Calculated properties

* gas-phase dissociation AlMe2Cl⁻ → AlMeCl + CH3⁻: ωB97M-V//ωB97X-D3(BJ) (remark: not checked against measurements) dissociation energy at 0 K 3.78 eV
* a-SiO₂ (4.1 Si-CH₃/nm²), O atom (in a molecule with no bond to the surface; bonded to C; one of 6 alike) of intact adsorbed dicobalt hexacarbonyl tert-butylacetylene, coverage 0.69 per nm²: PBEsol ΔSCF on r2SCAN+rVV10 geometries (remark: not checked against measurements; one small patch, and a learned potential made the glass) core-level O 1s binding-energy shift (relative to O bonded to C in gaseous CCTBA) -1.09 eV